Relaxed structures from a DFT study of the aqueous cleavage of the Si-O bond of SiH(GeH3)2-OH (a cluster model of SiGe) by water (helped by H3PO4); 3 further explicit waters

They can include metastable forms and fragments. Learned potentials proposed many of the starting structures.

The reactants' complex (2 Ge, 19 H, 9 O, 1 P and 1 Si atoms, singlet), relaxed in B3LYP-D4 in a continuum of water:
32
pbc="F F F"
Ge 0.698 3.241 -2.536
Si 1.863 1.16 -2.329
Ge 2.718 0.888 -0.096
O 0.891 -0.121 -2.787
O -3.288 -0.689 2.734
O -1.021 -1.723 0.009
P -1.592 -0.304 -0.384
O -3.037 -0.278 0.208
O -0.716 0.778 0.335
O -1.608 -0.047 -1.85
O 0.136 0.358 2.73
O -0.969 -2.139 2.783
O 1.021 -2.475 -1.369
H 0.118 3.432 -3.955
H 1.669 4.408 -2.255
H -0.464 3.338 -1.528
H 3.011 1.135 -3.274
H 2.348 -0.49 0.488
H 2.177 1.97 0.861
H 4.261 1.002 -0.09
H -0.069 -0.067 -2.521
H -3.152 0.124 3.245
H -2.5 -1.252 2.925
H -0.203 -2.041 -0.523
H -3.138 -0.41 1.221
H -0.922 -2.247 1.809
H -0.389 0.597 1.287
H -0.117 -0.578 2.909
H -0.739 -2.996 3.174
H 1.106 0.363 2.696
H 1.107 -1.706 -1.983
H 0.8 -3.232 -1.934

The products' complex (2 Ge, 19 H, 9 O, 1 P and 1 Si atoms, singlet), relaxed in B3LYP-D4 in a continuum of water:
32
pbc="F F F"
Ge 1.141 -2.711 -0.698
Si -0.906 -1.859 -1.594
Ge -2.675 -1.87 0.025
O 0.284 -0.292 2.588
O -2.442 1.522 -2.505
O -1.05 1.333 1.002
P -0.177 2.288 0.105
O 0.8 1.366 -0.734
O 0.778 3.127 1.009
O -1.068 3.138 -0.724
O 2.302 1.66 2.444
O -0.579 -0.311 -2.143
O 3.346 0.522 0.165
H 1.555 -1.959 0.584
H 0.974 -4.201 -0.338
H 2.297 -2.577 -1.711
H -1.321 -2.703 -2.75
H -3.374 -3.248 0.02
H -3.731 -0.795 -0.307
H -2.154 -1.611 1.451
H -0.216 -0.61 3.358
H -2.448 1.916 -3.391
H -2.023 2.198 -1.92
H -0.556 0.693 1.601
H 0.545 -1.092 2.101
H 1.413 2.576 1.615
H 2.835 1.233 1.729
H 1.665 0.959 2.701
H -1.34 0.309 -2.363
H 0.324 0.68 -1.311
H 3.313 -0.445 0.234
H 2.49 0.765 -0.244

An intermediate (2 Ge, 19 H, 9 O, 1 P and 1 Si atoms, singlet), relaxed in B3LYP-D4 in a continuum of water:
32
pbc="F F F"
Ge -2.731 -0.279 0.532
Si -1.532 1.72 -0.006
Ge 0.702 1.992 -0.826
O -2.151 1.35 -1.971
O -1.022 2.15 1.797
O 0.292 -1.334 1.266
P 1.201 -0.602 2.201
O 1.58 -1.658 3.359
O 2.578 -0.218 1.509
O 0.678 0.658 2.854
O 0.627 -2.054 -1.257
O 3.28 -1.658 -0.581
O -0.952 -0.709 -3.043
H -2.314 -1.477 -0.338
H -2.599 -0.65 2.021
H -4.228 -0.007 0.246
H -2.368 2.935 -0.086
H 1.308 0.681 -1.346
H 0.633 2.979 -2.012
H 1.637 2.587 0.245
H -2.077 2.102 -2.582
H -0.314 1.518 2.256
H -1.745 2.29 2.432
H 0.45 -1.781 -0.311
H 2.133 -1.288 4.068
H 2.867 -0.816 0.75
H -0.374 -1.178 -2.386
H 0.389 -2.993 -1.3
H 3.699 -2.505 -0.366
H 2.393 -1.891 -0.949
H -1.688 0.566 -2.42
H -0.353 -0.431 -3.753
